Calculated properties

When cubic Y4PtIn [F-43m] is calculated with r2SCAN, the Y 4d projected DOS at the Fermi level (states/eV per Y atom) is 0.93, the Pt 5d projected DOS at the Fermi level (states/eV per Pt atom) is 0.13, the In 5s projected DOS at the Fermi level (states/eV per In atom) is 0.022 and the In 5p projected DOS at the Fermi level (states/eV per In atom) is 0.43.